Q: What does GW (G0W0 from PBE) give for B4 magnesium monoxide (+2.25% biaxial strain in the (0001) plane)?
A: The calculated band gap is 5.30 eV.
As measured, unstrained MgO (Fm-3m) has a band gap of 7.8 eV (direct).

Q: What does DFT-PBE give for Ga3Al3As5Sb (space group Cm) (-1% biaxial strain in the (001) plane)?
A: The calculated band gap is 0.44 eV.